As measured, Li2In2GeS6 (Cc) has a band gap of 3.45 eV. Within optB86b-vdW, Li₂In₂GeS₆ in Cc is found to have a computed least direct gap of 1.91 eV. Within HSE, RbY(TeO3)2 in Pnma (on the r2SCAN structure) is found to have a computed least direct gap of 4.29 eV. Within mTASK, vacancy-ordered double perovskite rubidium hexabromostannate (on the r2SCAN+rVV10 structure) is found to have a computed least direct gap of 2.56 eV. Within PBE+D3, CsCl-type cesium auride in Pm3̄m is found to have a computed least direct gap of 1.54 eV. Within B3LYP, Hg₃AsS₄Cl in P6₃mc (remark: it relaxed far from the starting structure) is found to have a computed least direct gap of 2.98 eV. Within r2SCANh, KAsSe₂ in Cc (on the r2SCAN+rVV10 structure) is found to have a computed least direct gap of 2.42 eV. K3Ta2AsSe11 in Cc (on the r2SCAN+rVV10 structure) was studied in r2SCANh, where its computed least direct gap equals 2.03 eV. Measurements on Si (Fd-3m) find a smallest direct gap of 3.4 eV (diamond, approximate). Within OFR2, diamond cubic silicon in Fd3̄m is found to have a computed least direct gap of 2.64 eV.